DFT results

| Compound | Space group | Case | Method | Remark | Average electron effective mass [m_e] | observed |
|---|---|---|---|---|---|---|
| ordered MoS₀.₅SeTe₀.₅ | #156 | - | PBEsol | - | 0.57 | - |
| α-boron | - | (101̄0) in-plane biaxial strain of -2.4% | r2SCAN | doubtful | 0.70 | unstrained B (β-rhombohedral, R-3m): electron mass 4.5 m_e |